Calculated properties

[r2SCAN+rVV10] clean Mo(110) surface, TaCl5 adsorbed on a full inhibitor layer of aniline (bound by aniline → C6H6N* + ½ H2; 2.6 per nm²), in-plane cell area 1.54 nm²: nearest-neighbor distance from the molecule's Ta to inhibitor C = 2.47 angstrom, z(Ta, precursor) − z(top heavy atom, undisturbed layer) = 2.6 angstrom, net charge of the adsorbed molecule by Bader charge analysis = -0.34 e